Calculated properties

HfW2O6 in P42/mnm, no spin; DFT (r2SCAN); theoretical density 10.19 g/cm3; cohesive energy per atom 6.87 eV per atom; total DOS at the Fermi energy 0.25 per eV per atom
PaZrAs2 in R-3m; DFT (r2SCAN); total magnetic moment per atom 0.00 μB per atom
CoCuLa2O6 in R-3; r²SCAN+rVV10; volume per atom 11.3 Å³/atom
AgRbSe2 in P4/mbm; HSEsol; calculated Eg^dir 1.70 eV; theoretical density 4.99 g/cm3; decomposition energy ΔEd (compound minus competing phases) 134 meV/atom
Rb2PaTaSe6 in P21/c; r²SCAN+rVV10; ΔHf -1.34 eV per atom
spinel Ga2MnO4; r²SCAN+U; maximum on-site magnetic moment 4.05 μ_B; saturation magnetisation μ_0M_s 0.00 T; energetic preference for ferromagnetism over the lowest-lying alternative ordering -23.7 meV per magnetic atom [experiment: ordered moment 3.6 μB (spinel, for Mn, Mn2+ on tetrahedral A sites, neutron diffraction)]
V6NiSb in Pm-3; DFT (r2SCAN); ΔHf -0.12 eV per atom
Bi3Ni2O9Ta in P2_12_12_1; r²SCAN+U; volume per atom 12.7 Å³/atom
CaCl6MgPb in P-6; r²SCAN+rVV10; total magnetic moment per atom 0.00 μB per atom
AgCuSiS3 in Cc; DD-r²SCANH with spin-orbit coupling; calculated band gap Eg 2.84 eV
Fe5Na3O8 in P1; DFT (r2SCAN); theoretical density 3.88 g/cm3; cohesive energy per atom 4.72 eV per atom
CrGdS3 in Pnma; DFT (PBE); ΔHf -1.41 eV per atom
FeK3O4 in I-42m; DFT (r2SCAN); ΔHf -1.54 eV per atom
fergusonite LuO4Ta in C2/c, gap: HSE06, wavelength: 589, thickness: 500; r²SCAN with independent particles and HSE06's gap, at long wavelengths; zero-frequency IPA refractive index n(0) 2.07; Δn(ω→0) in the IPA 0.096
Mn16O31 in Cm; r²SCAN+U (remark: the magnetic order is undecided); maximum on-site magnetic moment 3.22 μ_B; saturation magnetisation μ_0M_s 1.06 T; energetic preference for ferromagnetism over the lowest-lying alternative ordering -4 meV per magnetic atom
O3SbSc in R-3; r²SCAN+D4; ΔHf -2.63 eV per atom